Computed values

We ran DFT-r2SCAN on the (110) surface of MoNiCu2 [P4mm] (9.1 Å film) and found that its surface energy γ is 2.34 J/m2.

When the (110) surface of Zr3Ti2Ag [P4/mmm] (8.7 Å film) is calculated with WC, the work function φ is 3.31 eV.

When neutral Sn(Se) in SSeSn [C2] (36-atom cell, from the pure elements) is calculated with PET-OMAD-S+D3(BJ) (machine-learned potential) (remark: doubtful: it relaxed to a cell whose proportions differ from the given one's by over 8%), the formation energy is 0.54 eV.

We ran DFT-HSE06 on a (100) slab of Ga2HfMo2 (about 10 Å thick (on the ordered crystal's own axes), with Al for the outermost Ga) and found that its work function φ is 4.28 eV.

We ran DFT-HSE06 on As substituting for S (site 5 of 8) in MgCd4Zn3S8 [P3m1] (1 in 24) and found that its calculated HOMO-LUMO gap is 0.000 eV.

When Zr substituting for Sc (site 2 of 2) in Sc2AlN3 [Pmmn] (1 in 16) is calculated with r2SCAN+rVV10+SOC, the energy of substitution is 0.44 eV.

We ran DFT-PBEsol on N substituting for O in SrIn2O4 [Fd-3m] (1 in 16) and found that its total spin magnetic moment of the cell is 1 Bohr magnetons and its maximum atom-resolved spin moment is 0.667 Bohr magnetons.

When neutral N(i) in ordered Mg7In0.5Ga0.5 [P4/mmm] (64-atom cell, from the pure elements) is calculated with DFT (LDA) (remark: doubtful: it includes the strain energy of another functional's geometry), the formation energy is -1.38 eV.

We ran DFT-PBEsol on a (001) slab of Ca2O3Sc (about 10 Å thick ({110} on the underlying cubic axes), with Mg for the outermost Ca) and found that its calculated band-gap energy is 0.00 eV.

When Al(Ni) in half-Heusler NiSbYb (1 in 8) is calculated with optB88-vdW (remark: 4f moments left out), the density of states N(E) averaged over approximately EF ± 0.4 eV is 0.742 states/eV per atom, the total spin magnetic moment of the cell is 0.001 Bohr magnetons and the maximum atom-resolved spin moment is 0.000 Bohr magnetons.

When a neutral Bi vacancy in K4Ag2SbBi [Amm2] (32-atom cell, from the pure elements) is calculated with DFT-r2SCAN (remark: doubtful), the formation energy is 2.87 eV.

When Co5Ir3 [I-4m2] is calculated with DFT-PBEsol, the magnetic moment is 0.80 μ_B/atom.

We ran DFT (LDA) on ordered GaP0.5Sb0.5 (11-20) [P3m1] (10.2 Å film) and found that its calculated minimum direct energy gap is 0.843 eV.

When Pd6Sb3Y2 (10-10) [P-62m] (6.6 Å film) is calculated with DFT-PBEsol, the density of states N(E) averaged over approximately EF ± 0.2 eV is 0.795 states/eV per atom.

When Te(I) (6-fold site) in AgHgIS [Pmma] (1 in 8) is calculated with sX-LDA, the calculated largest energy gap near the Fermi level is 1.234 eV, the calculated HOMO-LUMO gap is 0.189 eV, the total spin magnetic moment of the cell is 1 Bohr magnetons and the maximum atom-resolved spin moment is 0.512 Bohr magnetons.

When Mn5Nb4Zr [P4/mmm] is calculated with WC, the density of states N(E) averaged over approximately EF ± 0.2 eV is 0.577 states/eV per atom.

When neutral Va(N) (site 4 of 4) in ordered YIn0.5Al0.5N2 [Pm] (32-atom cell) is calculated with HSEsol, the calculated largest energy gap near the Fermi level is 0.897 eV, the calculated HOMO-LUMO gap is 0.528 eV, the total spin magnetic moment of the cell is 0.999 Bohr magnetons and the maximum atom-resolved spin moment is 0.113 Bohr magnetons.

We ran DFT-r2SCAN on CoNbP (10-10) [P-62m] (10.4 Å film) and found that its density of states N(E) averaged over approximately EF ± 0.2 eV is 0.996 states/eV per atom.

When CuInPd2 [P3m1] is calculated with DFT-r2SCAN, the unit-cell parameter a is 2.938 Å and the c is 8.502 Å.

When Au2La3Mg3Pd [P31m] is calculated with DFT-r2SCAN, the unit-cell parameter a is 7.855 Å and the c is 4.217 Å.

When a (001) slab of CoPt (about 7 Å thick, with Rh for the outermost Pt) is calculated with optPBE-vdW (remark: doubtful), the magnetic moment is 1.33 μ_B/atom.

We ran PET-OMat-S (machine-learned potential) on neutral Va(Se) (site 3 of 4) in a sheet of Nb3ReSe8 (36-atom cell, from the pure elements) and found that its formation energy is 2.61 eV.

When Au(Al) in AlCoMn2 [F-43m] (25% Au) is calculated with r2SCAN+rVV10 (remark: doubtful: the run may have ended in a false, metastable or unconverged electronic or spin state), the total spin magnetic moment of the cell is 32.02 Bohr magnetons and the maximum atom-resolved spin moment is 3.572 Bohr magnetons.

When the (100) surface of HfTiNi2Si2 [Pmn21] (7.4 Å film) is calculated with DFT-r2SCAN, the surface energy γ is 2.66 J/m2.